[HISS] GaO (010) surface (Immm, no. 71), 9.9 Å film: E_vac − E_CBM = 2.34 eV